First-principles data

Calculations on an O vacancy in amorphous In-Ge oxide (In:Ge = 5:1) with HSE06 hybrid DFT (remark: a learned potential made the glass; probably too shallow; leaves out levels buried in the valence band; some of its traps are shallow in r2SCAN, and may ionise in a larger cell) yield a standard deviation over sites of the filled Kohn-Sham defect level (charge 0) of 0.47 eV.

Calculations on an O vacancy holding one H in amorphous In-Al oxide (In:Al = 2:1) with DD-PBE0 (remark: a learned potential made the glass; not checked against measurements; leaves out levels buried in the valence band; some of its traps are shallow in r2SCAN, and may ionise in a larger cell) yield a standard deviation over sites of the filled Kohn-Sham defect level (charge -1) of 0.41 eV.

With HISS, we obtain for interstitial hydrogen in amorphous indium tungsten oxide (In:W = 5:1) (remark: a learned potential made the glass; not checked against measurements; leaves out levels buried in the valence band) a standard deviation over sites of the filled Kohn-Sham defect level (charge -1, as a hydroxyl beside two trapped electrons) of 0.26 eV.